Within DFT (PBEsol), orthorhombic ordered Zr0.5Ti0.5O2 (Pmmm) (+2.4% uniaxial strain along [010]) is found to have a hole effective mass (harmonic mean over directions) of 2.640 m_0, an E_strain of 7.285 meV atom⁻¹ and a uniaxial stress (tension positive) of 8.582 GPa. Within DFT (r2SCAN), orthorhombic Cu2BiSbS2Cl4 (Amm2) (remark: doubtful) is found to have a hole effective mass (harmonic mean over directions) of 1.340 m_0. orthorhombic SrHfSe3 (Cmcm) was studied in DFT (r2SCAN), where its hole effective mass (harmonic mean over directions) equals 0.538 m_0. Within LDA+U, monoclinic Cu2GaAlS2Se2 (C2) is found to have a hole effective mass (harmonic mean over directions) of 0.371 m_0. monoclinic ordered Ga0.5Al0.5N (Cm) (-0.8% biaxial strain in the (001) plane) was studied in DFT (r2SCAN), where its hole effective mass (harmonic mean over directions) equals 0.638 m_0, its E_strain equals 1.927 meV atom⁻¹ and its mean in-plane stress σ_∥ (positive = tensile) equals -3.310 GPa. Within r2SCAN+D3(BJ), triclinic C28H18P6 (P-1) (remark: doubtful) is found to have a hole effective mass (harmonic mean over directions) of 0.597 m_0. Within rev-vdW-DF2, P4SeO7 (P-1) (at 4 GPa) (remark: doubtful) is found to have a hole effective mass (harmonic mean over directions) of 2.401 m_0. Within r2SCAN+D3(BJ), monoclinic C22H12S2 (P2_1) (+3% shear strain between [010] and [100]) (remark: doubtful: the cells may differ in a second way, such as a distortion that only some of them made, so their differences needn't come from the stated change) is found to have a hole effective mass (harmonic mean over directions) of 1.585 m_0. trigonal Cd3Ga3Si2SbO14 (P321) was studied in DFT (PBEsol) (remark: doubtful: two programs disagree under PBEsol), where its hole effective mass (harmonic mean over directions) equals 3.335 m_0. Within vdW-DF-C09, C9H8BrNS (P-1) (at 0.5 GPa) (remark: doubtful: the cells may differ in a second way, such as a distortion that only some of them made, so their differences needn't come from the stated change) is found to have a hole effective mass (harmonic mean over directions) of 3.256 m_0. Within LAK, Ir4Sb4TeS3 (R3) is found to have a hole effective mass (harmonic mean over directions) of 0.533 m_0 and a median optical excitation energy of 3.835 eV. rhombohedral Li2TeI6 (R-3) was studied in r2SCAN+D3(BJ), where its hole effective mass (harmonic mean over directions) equals 1.309 m_0, its VRH shear modulus G equals 8.62 GPa, its Young's modulus (Voigt–Reuss–Hill average) equals 21.45 GPa, its elastic constant C11 equals 34.55 GPa and its elastic constant C12 equals 8.92 GPa. Within WC, trigonal NaLiTiF6 (P312) (remark: doubtful) is found to have a hole effective mass (harmonic mean over directions) of 2.516 m_0. Within r2SCAN+D3(BJ), orthorhombic CdSnO2 (Pmm2) (at 8 GPa) (remark: doubtful) is found to have a hole effective mass (harmonic mean over directions) of 0.397 m_0. CaPb2Te3 (P-3m1) was studied in DFT (r2SCAN), where its hole effective mass (harmonic mean over directions) equals 0.210 m_0, its VRH shear modulus G equals 24.87 GPa, its Young's modulus (Voigt–Reuss–Hill average) equals 62.18 GPa, its elastic constant C11 equals 72.02 GPa and its elastic constant C12 equals 20.48 GPa. Within TASK, hexagonal Kr (P6_3/mmc) (remark: doubtful) is found to have a hole effective mass (harmonic mean over directions) of 3.942 m_0. Within DFT (r2SCAN), tetragonal AgZnAsO4 (I-4) (remark: doubtful) is found to have a hole effective mass (harmonic mean over directions) of 2.178 m_0. trigonal BaZnBiH (P3m1) was studied in DFT (PBEsol), where its hole effective mass (harmonic mean over directions) equals 0.081 m_0. rhombohedral MgSc2ZrO6 (R3) was studied in hybrid DFT (HSE06) (remark: doubtful), where its hole effective mass (harmonic mean over directions) equals 6.385 m_0. Within optPBE-vdW, cubic Cs2LiFeCl6 (Fm-3m) (remark: not the ground state; doubtful) is found to have a hole effective mass (harmonic mean over directions) of 1.216 m_0. Within LDA+U, monoclinic CuNb2O6 (C2/m) (remark: not the ground state; doubtful) is found to have a hole effective mass (harmonic mean over directions) of 1.706 m_0. monoclinic Ge2H4O2SSe (Pc) (at 3 GPa) was studied in r2SCAN+D3(BJ)-ATM, where its hole effective mass (harmonic mean over directions) equals 1.030 m_0. Within DFT-LDA, monoclinic Al2TeS4 (C2/m) (+4.5% shear strain between [010] and [100]) is found to have a hole effective mass (harmonic mean over directions) of 0.996 m_0. Within HSE06+D3, AgNCO (P21/m) (at 4.5 GPa) (remark: doubtful) is found to have a hole effective mass (harmonic mean over directions) of 1.431 m_0. Within DFT (PBEsol), monoclinic Na2AuGaF6 (C2/m) (on the lattice of Ag2AuGaF6) (remark: doubtful) is found to have a hole effective mass (harmonic mean over directions) of 4.289 m_0. Within mTASK, C4H10Se (P21) (at 4 GPa) is found to have a hole effective mass (harmonic mean over directions) of 4.304 m_0. Within DFT (r2SCAN), rhombohedral PbTaNbV2O11 (R3m) (+2% biaxial strain in the (0001) plane) is found to have a hole effective mass (harmonic mean over directions) of 1.974 m_0, an E_strain of 7.285 meV atom⁻¹ and a mean in-plane stress σ_∥ (positive = tensile) of 4.038 GPa. Within DFT-LDA, In2CN2O2 (P63/mmc) (remark: doubtful) is found to have a hole effective mass (harmonic mean over directions) of 1.417 m_0. YAlCO (P63mc) was studied in revTPSS, where its hole effective mass (harmonic mean over directions) equals 0.609 m_0 and its median optical excitation energy equals 5.143 eV. monoclinic ordered GeTe0.5S1.5 (C2) was studied in revTPSS (remark: doubtful), where its hole effective mass (harmonic mean over directions) equals 0.710 m_0. Within DFT (PBEsol), tetragonal YbH4N2 (I4_1/amd) (remark: 4f levels left out) is found to have a hole effective mass (harmonic mean over directions) of 0.926 m_0. Within rVV10, GeBr4 (C2/c) (at 8 GPa) (remark: doubtful) is found to have a hole effective mass (harmonic mean over directions) of 0.566 m_0.